Computed values

HSE06 on r2SCAN+rVV10 geometries predicts that an unsupported 6-cation-layer HfO2 (110) slab cleaved from the tetragonal P42/nmc phase (Miller indices referred to a 3.6 × 3.6 × 5.2 Å cell, under +3% biaxial strain, clean surfaces, symmetry-constrained) (remark: not checked against measurements) has a bulk energy difference ΔE (equally strained parent crystal minus unstrained monoclinic P21/c) of 223.6 meV per cation.